{"formula": "L10 CuNi", "xc": "DFT (PBE)", "E_f [eV/atom]": 0.07}
{"formula": "rutile O2Sn", "sg": "P42/mnm", "case": "(100) surface, slab thickness = 9.5 Å", "xc": "DFT (PBEsol)", "electron affinity χ [eV]": 6.51, "measured": "O2Sn (P42/mnm): electron affinity = 4.5 eV"}